DFT results

| Crystal | System | Functional | Remark | Result |
|---|---|---|---|---|
| H adatom on the Mo(110) surface with an initial O areal density of 11.4 nm⁻² | in-plane cell area 1.75 nm² | rev-vdW-DF2 | the layer has a lower arrangement that the search missed | Bader net charge Q_ads -0.38 e; ΔΦ (after minus before adsorption) 0.00 eV; harmonic ν_max of the adsorbate 1254 1/cm |
| gaseous SnMe2(NH2)2 | name: diamidodimethyltin | PBE0-D3(BJ)//ωB97X-D3(BJ) | not checked against measurements | vertical ionization energy 8.38 eV; adiabatic ionization energy (AIE) 7.82 eV |